First-principles data

At the DFT-r2SCAN level, interstitial Co in CuAu-ordered GaAlAs2 (space group P-4m2) (an ordered alloy) shows a Bader charge of the Co atom in charge state +1 of 0.28 e, a Bader charge of the Co atom in charge state 0 of 0.07 e and a Bader charge of the Co atom in charge state -1 of -0.22 e.